r2SCAN gives Mn7ZnN2 in P4/mmm a bulk modulus of 135 GPa.